Relaxed structures from a DFT study of vanadium (V, which isn't a vacancy) on C's site in SiC (P63mc)

They can include metastable forms and reference structures, such as a clean host or a free molecule. Learned potentials proposed many of the starting structures, and made any amorphous part.

A periodic cell (C47Si48V, charge -2, atomic moments summing to 0.7 μB), relaxed in r2SCAN with forces of up to 0.33 eV/Å left:
96
Lattice="0 0 10.0772 9.2335 5.3309 0 0 10.6619 0" pbc="T T T"
Si 1.533 2.662 0.028
Si 9.232 5.345 0.023
Si 7.706 7.988 0.023
C 1.538 2.664 1.936
C 0 5.327 1.876
C 3.09 5.339 1.872
C 6.16 5.333 1.871
C 9.232 5.334 1.933
C 1.538 7.983 1.873
C 4.602 8.004 1.868
C 7.697 7.994 1.933
C 3.074 10.664 1.876
C 6.143 10.668 1.873
C 4.63 13.334 1.872
C 7.694 13.311 1.868
Si 4.624 4.447 2.516
Si 1.553 4.454 2.511
Si 3.076 7.109 2.519
Si 6.134 7.114 2.506
Si 1.538 9.756 2.513
Si 4.607 9.776 2.516
Si 7.679 9.781 2.513
Si 3.095 12.445 2.511
Si 6.155 12.437 2.519
Si 9.231 12.429 2.516
Si 7.689 15.082 2.506
Si 9.231 7.107 2.82
C 1.598 4.542 4.381
C 4.638 4.455 4.409
C 3.072 7.113 4.41
C 6.028 7.115 4.371
C 1.576 9.686 4.386
C 4.592 9.783 4.41
C 7.637 9.849 4.385
C 3.193 12.44 4.381
C 6.156 12.43 4.41
C 9.23 12.413 4.41
C 7.636 14.989 4.371
Si 1.792 2.812 5.007
Si 3.119 5.364 5.034
Si 6.205 5.359 5.028
Si 1.538 7.952 5.036
Si 4.565 8.02 5.033
Si 7.465 8.09 4.994
Si 9.232 10.62 5.029
Si 3.042 10.68 5.029
Si 6.117 10.682 5.037
Si 4.666 13.346 5.034
Si 7.688 13.27 5.033
Si 9.199 15.747 4.995
V 0.022 1.789 5.688
C 1.588 2.694 6.945
C 0.001 5.344 6.913
C 3.09 5.34 6.923
C 6.144 5.324 6.912
C 1.538 7.981 6.924
C 4.603 8.003 6.924
C 7.645 8.029 6.95
C 0.004 10.603 6.948
C 3.09 10.656 6.912
C 6.142 10.669 6.924
C 4.631 13.333 6.923
C 7.693 13.312 6.924
Si 3.087 3.558 7.547
Si 1.547 6.214 7.543
Si 4.623 6.228 7.546
Si 7.678 6.21 7.507
Si 0.003 8.884 7.549
Si 3.067 8.883 7.544
Si 6.157 8.886 7.549
Si 9.225 8.918 7.542
Si 1.564 11.525 7.543
Si 7.688 11.541 7.545
Si 4.617 11.56 7.543
Si 6.167 14.216 7.546
C 1.543 6.212 9.441
C 4.626 6.228 9.441
C 7.704 6.225 9.438
C 3.07 8.89 9.44
C 7.695 11.541 9.44
C 4.612 11.558 9.441
C 6.168 14.219 9.441
C 1.536 0.895 9.453
C 0.005 3.548 9.452
C 3.088 3.56 9.461
C 0.002 8.88 9.461
C 6.153 8.889 9.461
Si 4.625 2.674 10.067
Si 0.001 5.325 10.068
Si 3.09 5.334 10.067
Si 6.167 5.338 10.061
Si 1.536 7.99 10.067
Si 4.612 8.005 10.065
Si 3.073 10.666 10.068
Si 6.148 10.662 10.067
Si 7.7 13.319 10.065

A periodic cell (C47Si48V, atomic moments summing to 0.8 μB), relaxed in r2SCAN with forces of up to 0.19 eV/Å left:
96
Lattice="0 0 10.0772 9.2335 5.3309 0 0 10.6619 0" pbc="T T T"
Si 0.012 5.338 0.005
Si 1.557 7.992 0.021
Si 4.618 8.007 0.01
Si 3.091 10.665 0.005
Si 6.163 10.676 0.021
Si 7.706 13.32 0.009
C 1.717 2.766 1.745
C 0.015 5.34 1.89
C 6.154 5.327 1.877
C 3.107 5.354 1.876
C 1.564 8.001 1.905
C 4.629 8.016 1.891
C 7.727 8.015 1.9
C 0.034 10.677 1.9
C 3.095 10.667 1.89
C 6.174 10.677 1.906
C 4.654 13.338 1.876
C 7.719 13.325 1.891
Si 0.225 1.905 2.167
Si 4.625 4.445 2.516
Si 1.571 4.482 2.502
Si 0.024 7.113 2.53
Si 3.1 7.115 2.531
Si 6.146 7.109 2.506
Si 4.635 9.789 2.53
Si 3.13 12.444 2.502
Si 6.174 12.451 2.531
Si 7.693 15.092 2.506
Si 1.566 9.774 2.552
Si 7.711 9.794 2.552
V 8.322 6.582 3.855
C 3.035 1.767 4.385
C 1.512 4.407 4.385
C 4.618 4.441 4.409
C 0.014 7.116 4.422
C 3.103 7.081 4.421
C 6.162 7.11 4.41
C 1.596 9.706 4.447
C 4.632 9.779 4.422
C 7.667 9.854 4.447
C 6.147 12.47 4.421
C 7.702 15.106 4.41
Si 1.314 2.534 4.893
Si 4.583 2.667 5.023
Si 0.009 5.341 5.038
Si 3.065 5.298 5.023
Si 4.636 7.999 5.045
Si 3.093 10.661 5.037
Si 7.708 13.339 5.045
Si 6.155 5.328 5.064
Si 1.572 7.957 5.056
Si 6.14 10.706 5.056
Si 7.625 8.152 5.235
Si 0.102 10.52 5.234
C 1.49 2.635 6.87
C 4.615 2.664 6.906
C 0.007 5.333 6.929
C 3.078 5.326 6.906
C 6.168 5.335 6.935
C 1.549 7.98 6.944
C 4.619 8 6.936
C 3.085 10.663 6.929
C 6.148 10.675 6.944
C 7.701 13.323 6.936
C 7.658 8.04 7.06
C 0.022 10.605 7.059
Si 3.065 3.544 7.489
Si 0.008 3.562 7.57
Si 1.549 6.209 7.562
Si 4.618 6.22 7.553
Si 7.706 6.224 7.57
Si 0.013 8.84 7.613
Si 3.079 8.885 7.564
Si 6.125 8.915 7.614
Si 1.552 11.549 7.569
Si 7.698 11.547 7.564
Si 4.615 11.56 7.562
Si 6.159 14.212 7.553
C 3.123 3.578 9.379
C 4.632 6.233 9.447
C 6.177 14.218 9.447
C 0.023 3.565 9.456
C 1.554 6.22 9.458
C 7.705 6.223 9.471
C 0.016 8.865 9.493
C 3.084 8.891 9.458
C 6.148 8.905 9.493
C 7.705 11.549 9.458
C 1.562 11.561 9.456
C 4.628 11.559 9.458
Si 1.609 2.703 9.981
Si 4.635 2.676 10.06
Si 3.098 5.338 10.06
Si 6.162 5.332 10.071
Si 7.702 8.007 10.072
Si 0.015 10.66 10.072

A periodic cell (C47Si48V, atomic moments summing to 1.9 μB), relaxed in r2SCAN with forces of up to 0.23 eV/Å left:
96
Lattice="0 0 10.0772 9.2335 5.3309 0 0 10.6619 0" pbc="T T T"
Si 0.014 0.036 0.017
Si 0.011 5.342 0.007
Si 1.555 8 0.017
Si 4.626 8.004 0.007
Si 7.735 7.987 0.017
Si 3.095 10.662 0.006
Si 6.169 10.671 0.017
Si 7.708 13.328 0.007
C 1.723 2.769 1.789
C 0.011 5.341 1.894
C 6.139 5.319 1.866
C 3.1 5.355 1.879
C 1.561 7.997 1.9
C 4.622 8.009 1.892
C 7.691 8.025 1.931
C 0.026 10.641 1.931
C 3.094 10.662 1.894
C 6.169 10.678 1.9
C 4.651 13.331 1.879
C 7.711 13.322 1.892
Si 0.192 1.885 2.035
Si 4.614 4.439 2.509
Si 1.568 4.477 2.509
Si 0.019 7.119 2.526
Si 3.095 7.113 2.523
Si 6.135 7.104 2.495
Si 4.638 9.782 2.526
Si 3.124 12.443 2.508
Si 6.171 12.448 2.523
Si 7.683 15.086 2.495
Si 1.567 9.761 2.551
Si 7.699 9.801 2.551
V 8.262 6.547 3.809
C 3.044 1.758 4.392
C 1.509 4.419 4.392
C 4.613 4.438 4.406
C 7.703 4.461 4.42
C 0.016 7.126 4.42
C 3.104 7.08 4.419
C 6.177 7.103 4.42
C 1.619 9.701 4.44
C 4.643 9.775 4.421
C 7.674 9.876 4.44
C 6.146 12.471 4.418
Si 1.362 2.562 4.934
Si 4.586 2.669 5.032
Si 3.068 5.3 5.032
Si 0.011 5.355 5.043
Si 3.106 10.656 5.042
Si 6.135 5.316 5.071
Si 1.577 7.956 5.059
Si 4.637 7.997 5.05
Si 6.142 10.711 5.06
Si 7.707 13.341 5.05
Si 7.639 8.188 5.191
Si 0.139 10.515 5.19
C 1.503 2.643 6.889
C 0.008 5.339 6.93
C 3.077 5.327 6.912
C 6.161 5.331 6.938
C 1.549 7.986 6.945
C 4.626 7.998 6.937
C 3.09 10.661 6.93
C 6.154 10.672 6.945
C 4.615 13.325 6.912
C 7.703 13.33 6.937
C 7.676 8.03 7.02
C 0.021 10.626 7.019
Si 3.071 3.548 7.511
Si 0.011 3.568 7.574
Si 1.548 6.213 7.568
Si 4.615 6.22 7.559
Si 7.703 6.221 7.571
Si 0.013 8.857 7.61
Si 3.084 8.885 7.568
Si 6.14 8.906 7.61
Si 1.559 11.549 7.574
Si 4.619 11.557 7.568
Si 7.7 11.551 7.568
Si 6.157 14.21 7.559
C 3.109 3.57 9.397
C 4.624 6.231 9.449
C 6.171 14.213 9.449
C 0.025 3.578 9.456
C 1.552 6.226 9.46
C 7.693 6.216 9.46
C 0.016 8.888 9.491
C 3.091 8.888 9.46
C 6.168 8.894 9.492
C 1.574 11.556 9.456
C 4.631 11.555 9.46
C 7.706 11.556 9.459
Si 1.583 2.689 10.019
Si 3.09 5.335 10.065
Si 6.153 5.327 10.063
Si 4.628 13.332 10.065

A periodic cell (C47Si48V, charge +2, atomic moments summing to 0.8 μB), relaxed in r2SCAN with forces of up to 0.19 eV/Å left:
96
Lattice="0 0 10.0772 9.2335 5.3309 0 0 10.6619 0" pbc="T T T"
Si 6.155 5.312 0.007
Si 4.613 7.98 0.016
Si 3.08 10.643 0.006
Si 4.623 13.311 0.017
C 0 10.485 1.797
C 1.536 2.638 1.927
C 0 5.294 1.916
C 3.122 5.33 1.88
C 6.161 5.309 1.897
C 1.544 7.952 1.888
C 4.621 7.977 1.904
C 7.698 7.969 1.926
C 3.074 10.639 1.895
C 6.113 10.661 1.88
C 4.615 13.308 1.905
C 7.69 13.284 1.889
Si 0 1.527 2.255
Si 4.632 4.417 2.532
Si 1.619 4.479 2.471
Si -0.001 7.093 2.536
Si 3.085 7.097 2.53
Si 6.139 7.074 2.548
Si 1.561 9.716 2.507
Si 4.6 9.748 2.532
Si 7.612 9.809 2.47
Si 3.094 12.405 2.548
Si 6.147 12.427 2.531
Si 7.671 15.047 2.509
V 9.231 8.482 3.703
C 4.614 4.427 4.425
C 1.544 4.458 4.421
C 7.697 4.466 4.401
C -0.001 7.123 4.424
C 3.056 7.101 4.421
C 6.094 7.084 4.438
C 1.538 9.8 4.399
C 4.617 9.757 4.426
C 7.69 9.788 4.42
C 3.14 12.416 4.437
C 6.18 12.429 4.424
Si 0 0.023 5.008
Si 1.533 8.005 5.048
Si 7.7 13.334 5.049
Si 3.093 5.327 5.065
Si 6.142 5.317 5.057
Si 0.001 5.388 5.096
Si 4.581 7.988 5.064
Si 3.093 10.649 5.056
Si 6.14 10.658 5.066
Si 4.653 13.32 5.064
Si 1.698 2.658 5.163
Si 7.532 7.989 5.168
C 0.001 0.032 6.9
C 3.081 5.324 6.945
C 6.155 5.32 6.938
C 1.541 7.993 6.925
C 4.61 7.991 6.945
C 3.079 10.651 6.937
C 6.154 10.654 6.945
C 4.626 13.322 6.945
C 7.693 13.323 6.925
C 1.565 2.663 6.995
C 0.001 5.324 6.951
C 7.669 7.993 6.998
Si 0.001 8.873 7.528
Si 0.002 3.547 7.573
Si 3.107 3.556 7.598
Si 1.546 6.217 7.572
Si 4.621 6.215 7.572
Si 7.683 6.206 7.575
Si 3.076 8.877 7.574
Si 6.13 8.887 7.599
Si 1.553 11.538 7.574
Si 4.615 11.546 7.571
Si 7.691 11.547 7.572
Si 6.161 14.207 7.574
C 0.002 8.843 9.413
C 0.002 3.537 9.468
C 3.087 3.542 9.485
C 1.544 6.199 9.465
C 4.627 6.21 9.46
C 7.699 6.199 9.464
C 3.078 8.869 9.466
C 6.15 8.874 9.485
C 1.539 11.53 9.463
C 4.611 11.541 9.46
C 7.693 11.529 9.465
C 6.159 14.2 9.466
Si 0.001 10.597 10.004
Si 1.54 2.652 10.073
Si 0.001 5.311 10.075
Si 3.095 5.324 10.071
Si 1.542 7.974 10.072
Si 7.695 7.983 10.073
Si 6.141 10.655 10.071
Si 7.694 13.305 10.073

A periodic cell (C47Si48V, charge +2, atomic moments summing to 2.3 μB), relaxed in r2SCAN with forces of up to 0.27 eV/Å left:
96
Lattice="0 0 10.0772 9.2335 5.3309 0 0 10.6619 0" pbc="T T T"
Si 0.013 5.341 0.002
Si 1.559 7.995 0.015
Si 4.619 8.006 0.001
Si 3.095 10.665 0.002
Si 6.167 10.676 0.015
Si 7.706 13.321 0.001
C 1.718 2.767 1.766
C 0.024 0.035 1.918
C 0.015 5.339 1.89
C 6.146 5.323 1.87
C 3.107 5.359 1.877
C 1.558 8.006 1.901
C 4.625 8.018 1.889
C 7.738 7.997 1.917
C 3.095 10.668 1.89
C 6.176 10.669 1.901
C 4.658 13.335 1.877
C 7.72 13.32 1.889
Si 0.241 1.915 2.192
Si 4.618 4.441 2.509
Si 1.575 4.493 2.495
Si 0.024 7.114 2.525
Si 3.095 7.12 2.521
Si 6.124 7.105 2.471
Si 1.569 9.775 2.538
Si 4.636 9.788 2.525
Si 7.713 9.796 2.538
Si 3.141 12.442 2.495
Si 6.176 12.444 2.521
Si 7.678 15.075 2.472
V 8.218 6.519 3.78
C 1.519 4.43 4.384
C 4.613 4.438 4.404
C 7.697 4.457 4.424
C 0.012 7.117 4.419
C 3.097 7.094 4.413
C 6.173 7.1 4.424
C 1.589 9.736 4.435
C 4.633 9.776 4.419
C 7.689 9.831 4.435
C 3.058 12.424 4.384
C 6.154 12.457 4.413
Si 1.463 2.62 4.964
Si 4.6 2.669 5.035
Si 3.075 5.312 5.035
Si 0.014 5.348 5.051
Si 6.118 5.306 5.086
Si 1.564 7.959 5.062
Si 4.612 8.007 5.057
Si 3.101 10.662 5.05
Si 6.137 10.7 5.061
Si 7.703 13.315 5.057
Si 7.549 8.182 5.231
Si 0.09 10.441 5.23
C 1.506 2.644 6.888
C 0.007 5.334 6.932
C 3.078 5.332 6.91
C 6.159 5.33 6.945
C 1.546 7.988 6.942
C 4.622 8 6.938
C 3.086 10.663 6.932
C 6.154 10.668 6.942
C 4.62 13.323 6.91
C 7.702 13.326 6.938
C 7.675 8.018 7.028
C 0.011 10.63 7.028
Si 3.085 3.556 7.507
Si 0.012 3.568 7.573
Si 1.549 6.213 7.568
Si 4.612 6.222 7.562
Si 7.691 6.214 7.585
Si 0.011 8.844 7.612
Si 3.079 8.887 7.568
Si 6.128 8.91 7.612
Si 1.559 11.549 7.573
Si 7.699 11.546 7.568
Si 4.618 11.558 7.568
Si 6.158 14.206 7.562
C 3.123 3.577 9.391
C 4.629 6.234 9.45
C 6.176 14.215 9.45
C 1.56 0.902 9.459
C 0.024 3.562 9.459
C 1.552 6.224 9.459
C 7.701 6.221 9.471
C 0.016 8.878 9.491
C 3.087 8.892 9.458
C 6.16 8.899 9.49
C 4.63 11.556 9.459
C 7.707 11.551 9.458
Si 1.609 2.704 9.987
Si 3.095 5.342 10.061
Si 6.153 5.327 10.061
Si 7.707 8 10.064
Si 0.011 10.667 10.064
Si 4.637 13.333 10.061

A periodic cell (C47Si48V, charge +3), relaxed in r2SCAN with forces of up to 0.52 eV/Å left:
96
Lattice="0 0 10.0772 9.2335 5.3309 0 0 10.6619 0" pbc="T T T"
Si 6.154 5.314 0.006
Si 4.614 7.98 0.012
Si 3.082 10.643 0.006
Si 4.622 13.312 0.011
C 0.001 10.503 1.825
C 1.524 2.647 1.923
C 0 5.3 1.919
C 3.123 5.332 1.879
C 6.163 5.312 1.897
C 1.546 7.955 1.891
C 4.625 7.981 1.901
C 7.712 7.978 1.925
C 3.073 10.642 1.895
C 6.11 10.665 1.878
C 4.61 13.314 1.9
C 7.688 13.286 1.891
Si 0.001 1.542 2.295
Si 1.62 4.487 2.434
Si 7.61 9.818 2.434
Si 4.633 4.42 2.529
Si -0.001 7.101 2.533
Si 3.089 7.099 2.528
Si 6.138 7.074 2.545
Si 1.564 9.717 2.507
Si 4.599 9.75 2.529
Si 3.096 12.405 2.546
Si 6.143 12.431 2.527
Si 7.669 15.048 2.509
V -0.001 3.236 3.682
C 1.535 4.441 4.425
C 4.612 4.424 4.42
C 7.689 4.453 4.403
C 3.065 7.098 4.418
C 6.108 7.078 4.432
C 1.547 9.786 4.401
C 4.62 9.754 4.422
C 7.696 9.774 4.421
C 3.127 12.407 4.431
C 6.17 12.427 4.419
C 9.231 12.458 4.42
Si 3.102 5.329 5.065
Si 6.138 5.313 5.063
Si 0.002 5.415 5.108
Si 1.542 7.99 5.057
Si 4.59 7.987 5.066
Si 0.001 10.57 5.06
Si 3.096 10.643 5.062
Si 6.129 10.661 5.066
Si 4.644 13.319 5.066
Si 7.688 13.32 5.057
Si 1.702 2.66 5.156
Si 7.529 7.995 5.161
C 0 0.021 6.92
C 3.077 5.321 6.941
C 6.154 5.318 6.939
C 1.543 7.99 6.93
C 4.613 7.989 6.944
C 3.08 10.649 6.939
C 6.158 10.651 6.942
C 4.623 13.319 6.943
C 7.691 13.32 6.931
C 1.552 2.657 6.983
C 0.001 5.327 6.955
C 7.682 7.988 6.987
Si 0.001 8.859 7.547
Si 0.002 3.548 7.574
Si 3.102 3.552 7.59
Si 1.55 6.218 7.576
Si 4.622 6.215 7.571
Si 7.679 6.203 7.579
Si 3.079 8.875 7.577
Si 6.134 8.883 7.592
Si 1.556 11.535 7.578
Si 4.614 11.545 7.57
Si 7.687 11.548 7.576
Si 6.157 14.206 7.577
C 0.002 8.849 9.43
C 0.002 3.543 9.464
C 3.084 3.543 9.48
C 1.544 6.201 9.467
C 4.627 6.21 9.458
C 7.701 6.202 9.468
C 3.08 8.87 9.466
C 6.153 8.873 9.48
C 1.538 11.532 9.467
C 4.611 11.541 9.458
C 7.692 11.532 9.467
C 6.158 14.202 9.466
Si 0.002 10.606 10.019
Si 1.536 2.655 10.059
Si 0 5.317 10.065
Si 3.096 5.326 10.063
Si 1.545 7.977 10.075
Si 7.699 7.987 10.062
Si 6.139 10.656 10.063
Si 7.69 13.308 10.075

A periodic cell (C47Si48V, charge +3, atomic moments summing to 1.6 μB), relaxed in r2SCAN with forces of up to 0.40 eV/Å left:
96
Lattice="0 0 10.0772 9.2335 5.3309 0 0 10.6619 0" pbc="T T T"
Si 0.018 5.34 0
Si 1.558 7.999 0.009
Si 3.098 10.67 0
Si 6.17 10.673 0.009
C 1.688 2.75 1.802
C 0.018 0.011 1.912
C 0.025 5.331 1.891
C 3.118 5.357 1.886
C 6.201 5.354 1.929
C 1.548 8.007 1.898
C 4.582 8.039 1.869
C 7.713 8.003 1.91
C 3.092 10.68 1.892
C 6.172 10.66 1.898
C 4.662 13.345 1.888
C 7.717 13.272 1.869
Si 0.207 1.898 2.234
Si 6.06 7.175 2.444
Si 7.706 14.984 2.447
Si 4.63 4.448 2.535
Si 1.58 4.489 2.499
Si 0.03 7.098 2.525
Si 3.076 7.122 2.521
Si 1.574 9.775 2.538
Si 4.624 9.801 2.525
Si 7.715 9.799 2.537
Si 3.14 12.449 2.499
Si 6.168 12.426 2.521
V 8.006 6.394 3.599
C 1.53 4.442 4.393
C 4.61 4.436 4.421
C 0.011 7.114 4.418
C 3.089 7.109 4.413
C 6.147 7.106 4.415
C 1.571 9.766 4.431
C 4.628 9.778 4.418
C 7.706 9.801 4.431
C 3.072 12.428 4.393
C 6.162 12.443 4.413
C 7.689 15.091 4.416
Si 1.614 2.708 5.046
Si 0.011 5.348 5.058
Si 3.087 5.335 5.051
Si 6.106 5.298 5.099
Si 1.552 7.977 5.064
Si 4.602 8.017 5.064
Si 3.099 10.661 5.058
Si 6.146 10.68 5.063
Si 4.625 13.328 5.052
Si 7.706 13.3 5.065
Si 7.585 8.124 5.186
Si 0.057 10.503 5.186
C 1.522 2.653 6.909
C 0.013 5.335 6.933
C 3.084 5.338 6.924
C 1.548 7.995 6.939
C 4.623 8.001 6.94
C 3.091 10.667 6.934
C 6.161 10.666 6.939
C 4.629 13.327 6.925
C 7.704 13.328 6.941
C 6.163 5.333 6.95
C 7.692 8.008 6.995
C 0.011 10.65 6.996
Si 3.106 3.568 7.537
Si 0.01 3.574 7.574
Si 1.55 6.221 7.572
Si 4.62 6.226 7.572
Si 7.696 6.217 7.582
Si 0.014 8.856 7.595
Si 3.08 8.892 7.568
Si 6.139 8.907 7.593
Si 1.564 11.544 7.574
Si 7.704 11.545 7.567
Si 4.627 11.556 7.572
Si 6.166 14.212 7.574
C 3.118 3.574 9.418
C 1.559 0.901 9.46
C 0.022 3.56 9.459
C 1.557 6.226 9.462
C 4.637 6.232 9.465
C 7.709 6.226 9.467
C 0.016 8.882 9.477
C 3.083 8.898 9.454
C 6.162 8.896 9.476
C 7.711 11.545 9.453
C 4.635 11.56 9.463
C 6.181 14.225 9.467
Si 1.596 2.696 10.003
Si 3.098 5.344 10.07
Si 6.175 5.341 10.073
Si 4.612 8.014 10.059
Si 7.704 8.002 10.055
Si 0.012 10.666 10.056
Si 4.641 13.336 10.071
Si 7.71 13.311 10.06

A periodic cell (C47Si48V, charge +5, atomic moments summing to 1.6 μB), relaxed in r2SCAN with forces of up to 0.18 eV/Å left:
96
Lattice="0 0 10.0772 9.2335 5.3309 0 0 10.6619 0" pbc="T T T"
Si 0.019 5.344 0.002
Si 3.092 5.348 0.003
Si 1.558 7.999 0.005
Si 3.101 10.668 0.003
Si 6.17 10.674 0.005
Si 4.641 13.328 0.003
C 1.65 2.728 1.849
C 0.022 5.324 1.895
C 6.184 5.345 1.925
C 9.226 5.345 1.924
C 3.106 5.352 1.894
C 1.538 8.01 1.895
C 4.559 8.048 1.862
C 7.705 7.979 1.924
C 3.085 10.681 1.895
C 6.17 10.65 1.895
C 7.712 13.247 1.862
C 4.65 13.337 1.895
Si 0.152 1.863 2.153
Si 6.021 7.172 2.374
Si 7.684 14.952 2.372
Si 4.609 4.436 2.535
Si 1.57 4.485 2.511
Si 0.032 7.091 2.525
Si 3.06 7.118 2.521
Si 1.58 9.769 2.539
Si 4.619 9.807 2.525
Si 7.713 9.808 2.539
Si 3.132 12.441 2.511
Si 6.157 12.414 2.521
V 7.805 6.279 3.575
C 1.538 4.449 4.406
C 4.606 4.434 4.421
C 0.02 7.118 4.416
C 3.092 7.115 4.413
C 6.167 7.117 4.409
C 1.582 9.772 4.424
C 4.636 9.784 4.416
C 7.716 9.807 4.424
C 3.085 12.432 4.406
C 6.17 12.443 4.413
C 7.709 15.106 4.41
Si 1.751 2.786 5.132
Si 6.069 5.279 5.128
Si 0.017 5.355 5.07
Si 3.094 5.355 5.067
Si 1.555 7.981 5.07
Si 4.587 8.036 5.067
Si 3.109 10.662 5.07
Si 6.151 10.681 5.069
Si 4.646 13.326 5.067
Si 7.715 13.278 5.067
Si 7.614 8.145 5.171
Si 0.091 10.515 5.171
C 1.545 2.666 6.943
C 0.021 5.342 6.938
C 3.093 5.344 6.936
C 1.555 8.001 6.94
C 4.635 8.002 6.937
C 3.1 10.671 6.938
C 6.17 10.67 6.94
C 4.638 13.33 6.937
C 7.711 13.337 6.937
C 6.169 5.336 6.959
C 7.715 8.007 6.977
C 0.021 10.671 6.977
Si 0.021 3.587 7.578
Si 3.13 3.582 7.57
Si 1.556 6.228 7.58
Si 4.62 6.236 7.579
Si 7.706 6.223 7.57
Si 0.022 8.863 7.583
Si 3.085 8.896 7.567
Si 6.151 8.911 7.583
Si 1.58 11.548 7.578
Si 7.711 11.547 7.567
Si 4.635 11.556 7.58
Si 6.174 14.207 7.579
C 3.117 3.574 9.448
C 1.56 0.901 9.466
C 0.024 3.562 9.465
C 1.556 6.228 9.467
C 4.634 6.233 9.469
C 7.707 6.224 9.454
C 0.014 8.886 9.474
C 3.081 8.901 9.451
C 6.166 8.892 9.474
C 7.712 11.542 9.451
C 4.635 11.558 9.467
C 6.178 14.221 9.47
Si 0.011 0.006 10.019
Si 1.59 2.693 10.009
Si 6.169 5.337 10.045
Si 4.605 8.018 10.043
Si 7.707 8 10.019
Si 7.709 13.303 10.043

A periodic cell (C47Si48V, charge +4, atomic moments summing to 0.8 μB), relaxed in r2SCAN with forces of up to 0.34 eV/Å left:
96
Lattice="0 0 10.0772 9.2335 5.3309 0 0 10.6619 0" pbc="T T T"
Si 0.018 5.34 0.001
Si 1.556 7.999 0.005
Si 3.096 10.669 0.001
Si 6.169 10.671 0.005
C 1.664 2.736 1.833
C 0.022 5.326 1.893
C 6.183 5.344 1.921
C 9.23 5.345 1.908
C 3.11 5.354 1.889
C 1.543 8.009 1.896
C 4.572 8.042 1.868
C 7.706 7.984 1.906
C 3.087 10.68 1.893
C 6.171 10.655 1.895
C 4.654 13.339 1.89
C 7.713 13.261 1.868
Si 0.181 1.883 2.275
Si 6.051 7.168 2.384
Si 7.694 14.979 2.385
Si 4.617 4.44 2.531
Si 1.575 4.486 2.504
Si 0.031 7.094 2.523
Si 3.068 7.12 2.52
Si 1.571 9.774 2.537
Si 4.622 9.804 2.523
Si 7.713 9.798 2.536
Si 3.135 12.445 2.504
Si 6.162 12.42 2.52
V 7.899 6.333 3.601
C 1.537 4.448 4.4
C 4.61 4.437 4.417
C 0.018 7.118 4.415
C 3.093 7.114 4.412
C 6.175 7.114 4.412
C 1.577 9.775 4.426
C 4.635 9.781 4.415
C 7.716 9.803 4.426
C 3.082 12.431 4.399
C 6.169 12.444 4.412
C 7.709 15.111 4.412
Si 1.698 2.755 5.096
Si 3.092 5.348 5.06
Si 6.087 5.288 5.113
Si 0.015 5.353 5.064
Si 1.554 7.983 5.066
Si 4.599 8.028 5.061
Si 3.106 10.661 5.064
Si 6.152 10.679 5.065
Si 4.64 13.327 5.06
Si 7.714 13.292 5.061
Si 7.607 8.135 5.182
Si 0.074 10.513 5.182
C 1.533 2.659 6.927
C 0.017 5.339 6.935
C 3.089 5.34 6.93
C 1.551 7.999 6.938
C 4.631 8 6.934
C 3.095 10.669 6.935
C 6.166 10.667 6.938
C 4.632 13.328 6.93
C 7.707 13.334 6.935
C 6.165 5.333 6.954
C 7.704 8.007 6.988
C 0.015 10.66 6.989
Si 0.015 3.581 7.58
Si 3.118 3.574 7.557
Si 1.553 6.225 7.576
Si 4.619 6.231 7.575
Si 7.701 6.22 7.579
Si 0.017 8.861 7.589
Si 3.083 8.893 7.565
Si 6.146 8.908 7.588
Si 1.571 11.545 7.58
Si 7.707 11.547 7.565
Si 4.631 11.555 7.576
Si 6.17 14.208 7.575
C 3.112 3.571 9.436
C 1.556 0.901 9.465
C 0.021 3.559 9.464
C 1.555 6.226 9.464
C 4.634 6.232 9.466
C 7.705 6.223 9.46
C 0.013 8.884 9.474
C 3.082 8.899 9.452
C 6.164 8.893 9.473
C 7.711 11.543 9.451
C 4.633 11.557 9.464
C 6.177 14.22 9.466
Si 0.009 0.006 10.043
Si 1.586 2.691 10.019
Si 4.609 8.016 10.049
Si 7.705 7.998 10.041
Si 7.71 13.307 10.049
Si 3.092 5.345 10.074
Si 6.169 5.336 10.053
Si 4.638 13.329 10.074
